DFT results

## Sn2Zn4La3 (space group C2/m, No. 12)
PET-OMat-S (machine-learned potential) results
heat of formation: -0.57 eV atom⁻¹

## Rh4VMg3 (space group R-3m, No. 166)
SevenNet-0 (machine-learned potential) results
heat of formation: -0.53 eV atom⁻¹

## CuSrSF (space group P4/nmm, No. 129)
SevenNet-0 (machine-learned potential) results
heat of formation: -2.06 eV atom⁻¹

## Sn2TiGa3N2 (space group P3m1, No. 156)
rev-vdW-DF2 results
remark: doubtful: it includes the strain energy of another functional's geometry
heat of formation: -0.25 eV atom⁻¹

## Al4AgNiCo2 (space group Pmm2, No. 25)
optB88-vdW results
remark: doubtful: it includes the strain energy of another functional's geometry
heat of formation: -0.41 eV atom⁻¹

## C8H21NO4S (space group P-1)
DFT-LDA results
remark: doubtful: it includes the strain energy of another functional's geometry
heat of formation: -0.53 eV atom⁻¹

## Hf2CaBaO6 (space group P4/mmm, No. 123)
SevenNet-0 (machine-learned potential) results
heat of formation: -3.35 eV atom⁻¹

## Ni2W (space group I4/mmm, No. 139)
WC results
heat of formation: -0.03 eV atom⁻¹

## LaIr2Sn2 (space group I4/mmm)
GGA-PBEsol results
heat of formation: -0.50 eV atom⁻¹

## ZrS5 (space group Cmcm)
r²SCAN+D3(BJ) results
heat of formation: -0.87 eV atom⁻¹

## KHSe (space group Cc, No. 9)
PET-OMAD-S (machine-learned potential) results
heat of formation: -0.64 eV atom⁻¹
lab value: KHSe (R-3m): formation enthalpy = -35.9 kcal/mol (298 K)

## In4AuPdLa12 (space group P-62m, No. 189)
HSE results
heat of formation: -0.49 eV atom⁻¹

## Mn4CaBaSb4 (space group Pm, No. 6)
HSE results
remark: doubtful: it includes the strain energy of another functional's geometry
heat of formation: -0.21 eV atom⁻¹

## Ni2Mg2Si3 (space group C2/m, No. 12)
BLYP results
remark: doubtful: it includes the strain energy of another functional's geometry
heat of formation: -0.21 eV atom⁻¹

## Mn3Fe3Co2Ni2 (space group P4mm)
mBEEF results
remark: doubtful: it includes the strain energy of another functional's geometry
heat of formation: 0.18 eV atom⁻¹

## Ti2Sn2SSe7 (space group P3m1)
SOGGA results
remark: doubtful: it includes the strain energy of another functional's geometry
heat of formation: -0.53 eV atom⁻¹

## Zn2Hg4MgTe7 (space group Imm2, No. 44)
SevenNet-l3i5+D3(BJ) (machine-learned potential) results
heat of formation: -0.28 eV atom⁻¹

## Na2BaSiSe4 (space group I-42m)
MS2 results
remark: doubtful: it includes the strain energy of another functional's geometry
heat of formation: -1.25 eV atom⁻¹

## Rb3ClBr2 (space group P-3m1, No. 164)
MACE-MPA-0+D3(BJ) (machine-learned potential) results
heat of formation: -2.06 eV atom⁻¹

## Sc3Ag2Hg (space group P4/mmm)
r²SCAN results
heat of formation: -0.37 eV atom⁻¹

## CrTiHf2N4 (space group Imma, No. 74)
SevenNet-l3i5 (machine-learned potential) results
heat of formation: -1.35 eV atom⁻¹

## Sn2GeC (space group P-6m2, No. 187)
mBEEF results
remark: doubtful: it includes the strain energy of another functional's geometry
heat of formation: 0.70 eV atom⁻¹

## SnPdTi6 (space group P-3, No. 147)
optB86b-vdW results
remark: doubtful: it includes the strain energy of another functional's geometry
heat of formation: -0.36 eV atom⁻¹

## Zr4Ir2Co (space group R-3m)
GGA-PBEsol results
heat of formation: -0.58 eV atom⁻¹